DFT results

## Ni adatom on Zn(0001)
transition-state theory on RPBE results
remark: the same calculation in r2SCAN+rVV10 missed its lab check on barriers; the adatom is partly embedded, or the surface buckles under it; the prefactor is assumed, and may be tenfold off
hopping rate per path in the easiest direction at 25 °C: 9.7e+10 s⁻¹
hopping rate per path in the easiest direction at 100 °C: 2.8e+11 s⁻¹

## wurtzite AlN, Hf–Ge defect pair (Hf$_\text{Al}$–Ge$_\text{Al}$), charge -1, spin 1/2, about Cs symmetry, nucleus: Al with 4 N at 1.88 to 1.90 Å, 5.3 Å from the atom with the most spin, mean of 2 alike
DD-PBE0 on HSE06 geometries results
quadrupole coupling constant C$_{Q}$(²⁷Al): 1.55 MHz
spin-up minus spin-down electron count in the atom's Voronoi cell: 0.003 electrons

## pristine In$_{0.5}$Ga$_{0.5}$As(110), etch step ClF3(g) → ClF (near the surface, with no covalent bond to it) + F (on 1 As) + F (on 1 In) (ClF3 breaking its Cl-F bond), periodic slab with a lateral area of 1.46 nm²
r2SCAN+rVV10 results
remark: not checked against measurements; no saddle was found; the alloy is an ordered stand-in; the barrier from the intact adsorbed state is unknown
activation energy relative to the start of the reaction path: 0.00 eV

## a 6-atom Zn cluster on 4H-SiC(0001), with one H on each top Si atom, lowest form found, unreacted with the surface
PBEsol results
remark: the same calculation in r2SCAN+rVV10 missed its lab check; a larger cell may hold a lower, longer shape
energy per atom to break the cluster up completely into isolated adatoms on the surface: 0.40 eV
reaction energy for cluster(N) → cluster(N−1) + isolated adatom, all adsorbed: 0.53 eV
formation energy per atom relative to the bulk metal: 1.14 eV
E$_{bind}$ per atom, free-atom reference (positive = stable): 0.44 eV
splitting energy into 4-atom + 2-atom adsorbed clusters: 0.71 eV
splitting energy into 3-atom + 3-atom adsorbed clusters: 0.95 eV

## the gas-phase abstraction Nb(CH3)3Cl2 + H → Nb(CH2)(CH3)2Cl2 + H2
ωB97X-D3(BJ) results
doublet TS entropy relative to isolated reactants (T = 298 K, p = 1 bar): -87.6 J/(mol K)
ZPE correction to the doublet barrier height measured from the isolated reactants: -5.6 kJ mol⁻¹

## In-Ga-Zn oxide (amorphous, 2:3:1 metal atomic ratio), In atom (bonded to 6 O; 3.89 Å from the defect) at an O vacancy holding one H (charge +1; as H on metal; the missing O was bonded to 1 In, 1 Ga and 2 Zn; nearest metals Zn at 1.9 Å, Zn at 2.0 Å, Ga at 2.1 Å, In at 2.4 Å and In at 3.3 Å)
HSE06 on r2SCAN geometries results
remark: such values missed their lab check, which had only other elements; a learned potential made the glass
¹¹⁵In nuclear quadrupole coupling constant (C_Q): 244 MHz

## substrate-free HfO$_{2}$ film 6 cation layers thick, cut parallel to the (001) plane of the monoclinic P21/c crystal, bare 2×1 supercell of 53 Å² with 2 Sc substituting for Hf and 1 O vacancy, dopants in cation layer 2 from the surface
LDA on r2SCAN+rVV10 geometries results
remark: not checked against measurements
E$_{sol}$, Sc from bixbyite Sc$_{2}$O$_{3}$, monoclinic HfO$_{2}$ given off: 0.635 eV per Sc
Δ(E$_{vac}$,near − E$_{vac}$,far) on doping (faces near to and far from the dopants): -0.39 eV

## Ni2Al3 in P-3m1, La on Al's site, the lowest of the inequivalent sites
RPBE on r2SCAN geometries results
remark: not checked against measurements
solution energy of La relative to bulk La and bulk Al: 2.36 eV

## diamond cubic Si in Fd-3m, #227, S–Pt defect pair (S$_\text{Si}$–Pt$_\text{Si}$), net charge 0, S = 1 spin state, roughly trigonal (C_3v)
r2SCAN on HSE06 geometries results
remark: the ground state is unsure; sensitive to the k-mesh
total spin population on the Pt atoms: 0.44 electrons
total spin population on the S atoms: 0.04 electrons
total spin population on the Si atoms: 1.51 electrons

## third transition state in the aqueous cleavage of the Si-Ge bond of Si(OH)2-Ge on an edge of a ten-atom cage cut from silicon and capped with H, as on a (100) face, with Si elsewhere (a cluster model of SiGe) by F⁻, 3 further explicit waters, etchant at 1 mol/L, associative path; at this point: H transfer
B3LYP-D4/C-PCM results
interatomic distance r(Si-Ge) for the bond to the departing group: 4.144 Å
imaginary-mode frequency ν$_{i}$ (magnitude): 1441 cm^-1

## amorphous In-Zn oxide (In:Zn = 2:1), O atom (bonded to 3 In at 2.00 to 2.11 Å), defect-free, quenched sample 7
r2SCAN results
remark: such values missed their lab check; a learned potential made the glass
¹⁷O C_Q: 4.61 MHz
EFG asymmetry parameter η: 0.70

## amorphous GeS$_{2}$ network, reaction Ge-S + HBr → Ge-Br + H-S of one molecule with one Ge-S bond, at a typical Ge–S–Ge linkage of 98°, breaking bond 2.21 Å, target Ge bonded to 4 S, leaving S to 2 Ge
transition-state theory on r2SCAN+rVV10 results
remark: not checked against measurements; a learned potential made the glass; leaves out any barrier to the bond's final parting; no tunnelling or back reaction
log10(A/s⁻¹) at 25 °C (ZPE term included in A): 12.9
base-10 logarithm of the unimolecular rate constant in s⁻¹ for reaction of the pre-reactive complex at 400 °C: 7.6
lg r at 400 °C (reaction frequency r per bond in s⁻¹, gas uptake equilibrated at 1 bar): -3.1
log10(A/s⁻¹) at 400 °C (ZPE term included in A): 12.8
base-10 logarithm of the unimolecular rate constant in s⁻¹ for reaction of the pre-reactive complex at 900 °C: 9.8
lg r at 900 °C (reaction frequency r per bond in s⁻¹, gas uptake equilibrated at 1 bar): 0.7

## solid Ga2(C6H15OSi)4H2 (C6H15OSi has SMILES CC(C)(C)[Si](C)(C)[O-]), molecular crystal, space group Pbcn, 4 formula units per primitive cell, hypothetical packing copied from the Al analogue
rev-vdW-DF2 results
d$_{avg}$(Ga–O): 1.896 Å
nearest C–C distance between neighbouring molecules: 3.43 Å
min. intermol. C-H dist.: 2.88 Å
nearest H–H distance between neighbouring molecules: 2.33 Å

## Hf adatom on free-standing single-layer hexagonal BN with a four-atom vacancy (one N plus its three nearest neighbours) and 6 O-substituted rim atoms, adsorption geometry, 68-atom sheet under periodic boundary conditions
r2SCAN+rVV10 results
absolute HOMO level on the vacuum scale, atom side: -2.67 eV
LUMO level, with the atom-side vacuum level as zero: -1.30 eV

## ZrN in Fm-3m, #225, He interstitial, helium pressure of 1 bar, provided no compound is formed
r2SCAN+rVV10 on rescaled r2SCAN geometries results
remark: not checked against measurements
log₁₀ solubility of He (He/host atomic ratio) at 100 °C: -61.1
log₁₀ solubility of He (He/host atomic ratio) at 400 °C: -36.8
log₁₀ solubility of He (He/host atomic ratio) at 800 °C: -25.6

## Cu in place of one N atom 2.4 Å below the N-terminated ε-TaN(10-11) surface
r2SCAN+rVV10 on rescaled rev-vdW-DF2 geometries results
remark: the same calculation in rev-vdW-DF2 missed its lab check on pure metals
E$_{f}$(Cu_N) with μ_Cu from bulk Cu and μ_N = E(NH$_{3}$, g) − 3/2 E(H$_{2}$): 6.06 eV
energy of segregation from the corresponding site 4.8 Å deep to this site (negative if favorable): -0.93 eV

## single Co adatom on the Mo_0.75Zr_0.25 top layer of Mo(110)
r2SCAN+rVV10 results
remark: not checked against measurements; functionals disagree on its spin; the added element's arrangement is assumed
adatom migration barrier for hopping in the most favorable direction: 0.989 eV

## rutile GeO$_{2}$, Er atom occupying a Ge lattice site
r2SCAN with HSE06 band edges + a polaron self-interaction correction results
remark: the host's gap may be too narrow; this method missed its lab check; 4f levels left out
trap level E$_{t}$ − E$_{v}$ (0/-1): 0.74 eV
trap depth E$_{c}$ − E$_{t}$ (0/-1): 3.01 eV

## dissociation of adsorbed SiH$_{3}$SiH$_{2}$SiH$_{2}$ to adsorbed SiH$_{2}$SiH$_{2}$ and SiH$_{3}$ on Sc/Si-terminated ScSi(010) (c < a < b setting)
rev-vdW-DF2 results
TS bond distance of the cleaving Si–Si bond: 2.52 Å
magnitude of the imaginary frequency at the transition state in the rigid-slab approximation: 162 cm^-1
q$_{Bader}$(ads) at the TS: -1.50 e
ZPE difference between transition state and initial state: -0.02 eV

## relaxed-Si$_{0.25}$Ge$_{0.75}$(001)/SiO$_{2}$ heterostructure, O atom (bonded to 2 Si at 1.64 to 1.65 Å with an angle of 157°; 3.5 Å from the defect's centre; 1.8 Å into the amorphous SiO2 from the interface) at a Ge dangling bond (backed by two Ge and one Si) (charge 0; spin moment 1 μB; 0.5 Å into the Si0.25Ge0.75 from the interface) in a stack
PBEsol ΔSCF on HSE06 geometries results
remark: atoms' shifts narrowly missed their lab check; one small model of the interface; the alloy is an ordered stand-in; the mean of any spin-split line
change in the same atom's O 1s binding energy on introducing the defect: -0.06 eV

## Al(CH$_{3}$)F$_{2}$* on Rh(100)
r2SCAN+rVV10//rev-vdW-DF2 results
remark: the same calculation in rev-vdW-DF2 missed its lab check; some starts fell apart, so it may be short-lived
E$_{ad}$ (negative = bound): -1.62 eV
formation energy relative to Al(s), CH$_{4}$(g), HF(g) and H$_{2}$(g): -3.65 eV

## wurtzite GaN, H–Sn defect pair (H$_\text{i}$–Sn$_\text{Ga}$), charge +1, spin 1/2, about Cs symmetry, nucleus: N with 1 H at 1.03 Å and 3 Ga at 1.97 Å, 2.54 Å from the atom with the most spin
HSE06 results
remark: this charge is never the stable one
¹⁴N isotropic hyperfine coupling constant: 110 MHz
¹⁴N dipolar HFCC A$_{dip}$ (A∥ = A$_{iso}$ + 2A_dip): 1.62 MHz
e²Qq/h (¹⁴N): 1.62 MHz
EFG asymmetry parameter η: 0.07
spin-up minus spin-down electron count in the atom's Voronoi cell: 0.098 electrons
net s-electron spin within the atom's projector augmented-wave sphere: 0.034 electrons

## HfSiO$_{4}$ in I4$_{1}$/amd, #141, Ti–Al defect pair (Ti$_\text{Hf}$–Al$_\text{Si}$), q = -1, point group Cs
PBEsol at r2SCAN's lattice results
average distance between the defect Al atom and 4 neighboring O atoms: 1.739 Å

## RuAl in Pm-3m, #221, atomic oxygen adsorbed on the (110) surface, unreconstructed, with the step along [1-11], on the vicinal (5 4 -1) surface with terraces 10.9 Å wide, one O per 10.3 Å of step, with O at the step, bonded to 1 Al of the terrace, 1 Al of the step's foot and 1 Ru of the terrace
PBEsol results
height h above the ideal (unrelaxed) step edge: -0.91 Å
Δx from the unrelaxed step edge (+x towards the lower terrace): 2.78 Å
shortest O-Al interatomic distance: 1.85 Å